Calculated properties

La3TlC (Pm-3m), structure optimized with r2SCAN by r2SCAN meta-GGA → ballistic-limit conductance per cross-sectional area, current crossing the (001) plane 0.216 ×10¹⁵ S/m², ballistic-limit conductance per cross-sectional area, current crossing the (110) plane 0.217 ×10¹⁵ S/m², ballistic-limit conductance per cross-sectional area, current crossing the (111) plane 0.219 ×10¹⁵ S/m²
surface reaction SiFI(a) → SiI(a) + F(a) on the Si termination of hexagonal MoSi2(10-11) by harmonic transition-state theory on r²SCAN+rVV10//rev-vdW-DF2 (remark: the same calculation in rev-vdW-DF2 missed its lab check on barriers; the surface itself rearranges) → log10 of the rate constant of the forward reaction in s⁻¹ at 200 °C 6.6, log10 of the rate constant of the forward reaction in s⁻¹ at 300 °C 7.6, log10 of the rate constant of the forward reaction in s⁻¹ at 400 °C 8.3
gas-phase dissociative electron attachment e⁻ + SeH(tBu) → Se(tBu)⁻ + H by PBE0-D3(BJ)//ωB97X-D3(BJ) (remark: not checked against measurements) → thermochemical reaction threshold ΔE(0 K) 1.33 eV
a free-standing (011) film of 12 cation layers cut from polar orthorhombic (Pca21) Hf0.5Zr0.5O2, polar axis c, Hf and Zr in alternate planes, with 1 × (F⁻ added on the positive face and O replaced by F on the negative face) per 37 Å² cell by r²SCAN on r²SCAN+rVV10 geometries (remark: not checked against measurements; rough, as the bare film leaves this phase) → energy change ΔE on adding charges to the faces of the bare film by uptake of HF and loss of H2O (per pair, negative when favoured) -2.606 eV
coherent rutile TiO2/HfO2 multilayer with periodic (101) stacking, 1 then 1 cation planes per repeat, zero-stress cell, Pc (No. 7) by r²SCAN+rVV10 (remark: not checked against measurements) → average length of the bonds to titanium 1.951 Å, shortest Ti–ligand distance 1.877 Å, effective coordination number (ECN) of titanium 5.5, max. Ti displacement from ideal site 0.14 Å, average length of the bonds to hafnium 2.073 Å, shortest Hf–ligand distance 2.061 Å
otherwise hydrogen-covered Si0.5Ge0.5(001)-(2×1) surface, reaction SiH2Cl2(g) → SiH2Cl* + Cl* (dissociative adsorption) at the two atoms of one dimer (bare Si and bare Si), in-plane supercell area 2.46 nm² by rev-vdW-DF2//r²SCAN+rVV10 (remark: not checked against measurements; one random arrangement of the alloy) → precursor-state adsorption energy before reaction (negative = bound) -0.39 eV, reaction energy relative to the separated reactants -2.15 eV
an isolated pair of neutral O and Sn atoms, lowest electronic state found, spin-unrestricted by scalar-relativistic r²SCAN → net unpaired electron count at an internuclear distance of 0.2 Å 2, net unpaired electron count at an internuclear distance of 0.25 Å 2, net unpaired electron count at an internuclear distance of 0.3 Å 2, net unpaired electron count at an internuclear distance of 0.35 Å 2, net unpaired electron count at an internuclear distance of 0.4 Å 2, net unpaired electron count at an internuclear distance of 0.45 Å 2
Ru(0001), with a full layer of H in fcc hollows, surface Ru atom (bonded to 2 H and 9 Ru, and to O of the adsorbate; level with the adsorbate-free surface's top heavy atom; one of 3 alike) beside reacted atomic O (turned into OH (with H from the slab, on Ru)), coverage 0.99 per nm² by r²SCAN on r²SCAN+rVV10 geometries (remark: other products may be lower) → Bader charge on Ru in the ground state 0.29 e, net Bader charge of the core-ionized ruthenium atom, core-hole charge included -0.03 e